DFT results

We ran r2SCAN+rVV10 on a neutral Se vacancy in Ge8Te7Se [R3m] (Se-rich) and found that its change of net moment is 0.0 μB.

We ran r2SCAN on a Ca substitutional on Al complexed with a Hf substitutional on Al in AlN and found that its transition level above valence band (+2/+1) is -0.30 eV, its transition level above valence band (+1/0) is 0.21 eV and its transition level above valence band (0/-1) is 4.73 eV.

When Sc2Mn3Ru(20-1) surface [C2/m] (outermost layer half a layer of Mn, subsurface Sc) is calculated with r2SCAN, the work function is 3.03 eV.

We ran PBE0 on an Al substitutional on La complexed with an O self-interstitial in hexagonal La2O3 [P-3m1] and found that its binding energy (positive if they attract) (Al_La(+1) + O_i(0) → Al_La–O_i(+1)) is 0.32 eV, its binding energy (positive if they attract) (Al_La(0) + O_i(0) → Al_La–O_i(0)) is -0.05 eV and its binding energy (positive if they attract) (Al_La(0) + O_i(-2) → Al_La–O_i(-2)) is 0.55 eV.

When a N substitutional on S in CuHg2InS4 [Pmn2_1] (site 2a at 0 0.16 0.65, in the growth that favours it most) is calculated with r2SCAN with HSE06 band edges, the formation energy with Fermi level in mid gap is 3.69 eV.

When a randomly substituted solid solution of CdSe1−xTex (x = 0.1) [P6_3mc] is calculated with HSE06, the theoretical band gap with spin-orbit coupling is 1.39 eV, the theoretical gap bowing is 0.67 eV and the bowing with spin-orbit coupling is 0.80 eV.

We ran r2SCAN on the (10-10) surface of Ba3ZrSn2O9 [P-3m1] (ending in half a plane of O over BaSnO, 2 O and BaZrO, from the bulk band edges) and found that its electron affinity is 2.88 eV.

We ran DD-RSH-CAM on Cu on the Zn site in CuZn2AlS4 [I-42m] and found that its transition level above valence band (+1/0) is 0.87 eV, its transition level below conduction band (+1/0) is 3.07 eV, its transition level above valence band (0/-1) is 1.90 eV and its transition level below conduction band (0/-1) is 2.04 eV.

We ran HSE06 on a substitutional Ge impurity complexed with an interstitial Fe atom in Si and found that its transition level above valence band (+1/0) is 0.76 eV and its transition level below conduction band (+1/0) is 0.38 eV.

When a Te substitutional on Sb in KSb [P2_1/c] (site 4e at 0.32 0.6 0.29, in the growth that favours it most) is calculated with r2SCAN+rVV10 with HSE06 band edges, the formation energy with Fermi level in mid gap is 1.18 eV.

When an O substitutional on N in BeCN2 [I-42d] is calculated with r2SCAN with HSE06 band edges (remark: further charges may be stable), the zero phonon line (electron capture at charge 0) is 3.00 eV, the relaxation energy (electron capture at charge 0) is 2.53 eV, the mean phonon energy (electron capture at charge 0) is 77 meV, the lower bound on the Huang Rhys factor (electron capture at charge 0) is 32.7 and the classical barrier to nonradiative capture (electron capture at charge 0) is 0.02 eV.

We ran r2SCAN with HSE06 band edges on an Al substitutional on Si in LiSi2N3 [Cmc2_1] (remark: further charges may be stable) and found that its emission width at 300 K (electron capture at charge 0) is 0.69 eV.